Computed values

r²SCAN+rVV10 run on amorphous Al80Si20 oxynitride with 18% N (remark: a learned potential made the glass) finished: density (d) = 3.086 g/cc, Young's modulus E = 163 GPa, average cation CN = 4.41, mean bond length ⟨d⟩ = 1.801 Å, formation energy = -2.78 eV atom⁻¹
r²SCAN+rVV10 run on amorphous Ge31Sb12Se57 (remark: a learned potential made the glass) finished: density (d) = 4.775 g/cc, Young's modulus E = 23.3 GPa, average CN = 2.74, mean bond length ⟨d⟩ = 2.480 Å, formation energy = -0.164 eV atom⁻¹
r²SCAN+rVV10 run on amorphous Sn78Hf14Zn8 oxide (remark: a learned potential made the glass) finished: density (d) = 6.954 g/cc, Young's modulus E = 134 GPa, average cation CN = 5.86, mean bond length ⟨d⟩ = 2.069 Å, formation energy = -2.01 eV atom⁻¹
r2SCAN run on a-Ti-Si-B-Zr (18 at.% Si, 13 at.% B and 11 at.% Zr, balance Ti) (remark: a learned potential made the glass) finished: density (d) = 4.694 g/cc, average CN = 11.7, mean bond length ⟨d⟩ = 2.793 Å, formation energy = -0.358 eV atom⁻¹
r²SCAN+rVV10 run on amorphous Hf67Zr33 oxynitride with 23% N (remark: a learned potential made the glass) finished: density (d) = 8.388 g/cc, Young's modulus E = 157 GPa, average cation CN = 6.17, mean bond length ⟨d⟩ = 2.129 Å, formation energy = -3.20 eV atom⁻¹
r²SCAN+rVV10 run on melt-quenched amorphous Ge-Se-Sb (37 at.% Se and 19 at.% Sb, balance Ge) (remark: a learned potential made the glass) finished: density (d) = 5.189 g/cc, Young's modulus E = 36.1 GPa, average CN = 3.12, mean bond length ⟨d⟩ = 2.556 Å, formation energy = -0.0373 eV atom⁻¹
r²SCAN+rVV10 run on melt-quenched amorphous Te-Se-Ge (22 at.% Se and 20 at.% Ge, balance Te) (remark: a learned potential made the glass) finished: density (d) = 5.172 g/cc, Young's modulus E = 18.9 GPa, average CN = 2.50, mean bond length ⟨d⟩ = 2.611 Å, formation energy = -0.00157 eV atom⁻¹
r²SCAN+rVV10 run on melt-quenched amorphous Ge-Se-Si (40 at.% Se and 15 at.% Si, balance Ge) (remark: a learned potential made the glass) finished: density (d) = 4.455 g/cc, Young's modulus E = 43.6 GPa, average CN = 3.19, mean bond length ⟨d⟩ = 2.428 Å, formation energy = -0.0860 eV atom⁻¹
r²SCAN+rVV10 run on melt-quenched amorphous ITZO (In:Zn:Sn = 61:20:19) (remark: a learned potential made the glass) finished: density (d) = 6.566 g/cc, Young's modulus E = 103 GPa, average cation CN = 5.40, mean bond length ⟨d⟩ = 2.112 Å, formation energy = -1.73 eV atom⁻¹
r2SCAN run on a-Fe-Ni-Y-Zr (14 at.% Ni, 8 at.% Y and 7 at.% Zr, balance Fe) (remark: a learned potential made the glass) finished: density (d) = 7.301 g/cc, average CN = 12.4, mean bond length ⟨d⟩ = 2.697 Å, formation energy = 0.0434 eV atom⁻¹
r²SCAN+rVV10 run on melt-quenched amorphous hafnium tantalum aluminum oxide (Hf0.48Ta0.27Al0.25O2.01) (remark: a learned potential made the glass) finished: density (d) = 7.871 g/cc, Young's modulus E = 141 GPa, average cation CN = 5.83, mean bond length ⟨d⟩ = 2.014 Å, formation energy = -3.40 eV atom⁻¹
r²SCAN+rVV10 run on amorphous Ge17S53Te30 (remark: a learned potential made the glass) finished: density (d) = 3.742 g/cc, Young's modulus E = 15.9 GPa, average CN = 2.39, mean bond length ⟨d⟩ = 2.364 Å, formation energy = -0.0847 eV atom⁻¹